DFT results

Q: What does GFN1-xTB (tight binding) give for ordered Al0.75Ga0.25As in Pm-3m?
A: The shear modulus (Hill average) is 28.60 GPa, the Young's modulus (Hill average) is 77.17 GPa and the energy of mixing from AlAs and GaAs in the Fm-3m structure is -9.241 meV/atom.

Task: estimate the r²SCAN+D3(BJ) result for As3P in R-3m.
Answer: shear modulus (Hill average) 31.07 GPa, Young's modulus (Hill average) 75.65 GPa, elastic constant C11 141.1 GPa, elastic constant C12 46.89 GPa, elastic constant C13 34.15 GPa and elastic constant C33 29.48 GPa

Task: estimate the rigid-ion Morse (force field) result for Zr2SnGeO8 in P2/m.
Answer: shear modulus (Hill average) 122.2 GPa, Young's modulus (Hill average) 315.8 GPa, highest zone-centre vibration of the computed cell 930.0 cm⁻¹ and energy of mixing from Sn3GeO8 and Zr3GeO8 in the P2/m structure -0.647 meV/atom

Q: What does SevenNet-0 (machine-learned potential) give for Nb2VSnO8 in Imm2?
A: The shear modulus (Hill average) is 59.16 GPa, the Young's modulus (Hill average) is 156.2 GPa, the highest zone-centre vibration of the computed cell is 681.0 cm⁻¹, the Poisson's ratio (Hill average) is 0.320, the longitudinal speed of sound in a polycrystal is 6.393 km/s and the transverse speed of sound in a polycrystal is 3.288 km/s.

Task: estimate the MEAM (force field) result for MnFe5 in P2/m.
Answer: shear modulus (Hill average) 81.97 GPa, Young's modulus (Hill average) 210.7 GPa, Poisson's ratio (Hill average) 0.285, longitudinal speed of sound in a polycrystal 5.904 km/s, transverse speed of sound in a polycrystal 3.236 km/s and elastic Debye temperature 471.6 K

Q: What does MACE-MPA-0+D3(BJ) (machine-learned potential) give for Sr6SiGeO2 in Imm2?
A: The shear modulus (Hill average) is 28.41 GPa and the Young's modulus (Hill average) is 72.94 GPa.

Q: What does MACE-MPA-0 (machine-learned potential) give for KCuMnS2 in I-4m2?
A: The shear modulus (Hill average) is 10.71 GPa, the Young's modulus (Hill average) is 28.41 GPa, the elastic constant C11 is 63.82 GPa, the elastic constant C12 is 14.14 GPa, the elastic constant C13 is 11.33 GPa and the elastic constant C33 is 46.63 GPa.

Task: estimate the PET-OMat-S (machine-learned potential) result for CsKNaAlH6 in F-43m.
Answer: shear modulus (Hill average) 16.90 GPa, Young's modulus (Hill average) 41.62 GPa, highest zone-centre vibration of the computed cell 1443 cm⁻¹, energy of mixing from Cs2NaAlH6 and K2NaAlH6 in the Fm-3m structure 9.383 meV/atom, Poisson's ratio (Hill average) 0.231 and longitudinal speed of sound in a polycrystal 4.361 km/s

Task: estimate the PET-OMAD-S+D3(BJ) (machine-learned potential) result for In2GaAl2As5 in R3m.
Answer: shear modulus (Hill average) 29.89 GPa, Young's modulus (Hill average) 77.72 GPa, Poisson's ratio (Hill average) 0.300, Vickers hardness (empirical estimate) 4.514 GPa, longitudinal speed of sound in a polycrystal 4.576 km/s and transverse speed of sound in a polycrystal 2.446 km/s

Task: estimate the r²SCAN+D4 result for CuAgBr2 in P-4m2.
Answer: shear modulus (Hill average) 2.41 GPa, Young's modulus (Hill average) 7.10 GPa, Poisson's ratio (Hill average) 0.471, longitudinal speed of sound in a polycrystal 2.877 km/s, transverse speed of sound in a polycrystal 0.672 km/s and elastic Debye temperature 77.41 K

Task: estimate the MACE-MPA-0 (machine-learned potential) result for PtNiAl2 in P2_1.
Answer: shear modulus (Hill average) 72.60 GPa and Young's modulus (Hill average) 191.1 GPa

Task: estimate the PET-OMAD-S (machine-learned potential) result for Ga2Al3As2SbP2 in Cm.
Answer: shear modulus (Hill average) 36.68 GPa, Young's modulus (Hill average) 93.07 GPa, highest zone-centre vibration of the computed cell 420.4 cm⁻¹ and energy of mixing from Ga2Al3As2Sb3 and Ga2Al3As2P3 in the Cm structure 17.75 meV/atom

Q: What does PET-OMat-S+D3(BJ) (machine-learned potential) give for MoSeTe in P6_3mc?
A: The shear modulus (Hill average) is 36.22 GPa, the Young's modulus (Hill average) is 89.56 GPa, the elastic constant C11 is 162.2 GPa, the elastic constant C12 is 34.20 GPa, the elastic constant C13 is 17.03 GPa and the elastic constant C33 is 81.53 GPa.

Task: estimate the DFT (PBEsol) result for CsRbCd2Br6 in Fm-3m.
Answer: shear modulus (Hill average) 13.11 GPa, Young's modulus (Hill average) 34.28 GPa, highest zone-centre vibration of the computed cell 184.7 cm⁻¹, Poisson's ratio (Hill average) 0.307, longitudinal speed of sound in a polycrystal 3.176 km/s and transverse speed of sound in a polycrystal 1.674 km/s

Task: estimate the MACE-MPA-0 (machine-learned potential) result for chalcopyrite ZnSiP2 in I-42d.
Answer: shear modulus (Hill average) 43.56 GPa, Young's modulus (Hill average) 112.8 GPa, elastic constant C11 135.1 GPa, elastic constant C12 71.18 GPa, elastic constant C13 73.36 GPa and elastic constant C33 122.1 GPa

Task: estimate the PET-OMAD-S (machine-learned potential) result for TaNbC in P3m1.
Answer: shear modulus (Hill average) 89.97 GPa, Young's modulus (Hill average) 236.1 GPa, elastic constant C11 382.5 GPa, elastic constant C12 109.6 GPa, elastic constant C13 132.6 GPa and elastic constant C33 372.3 GPa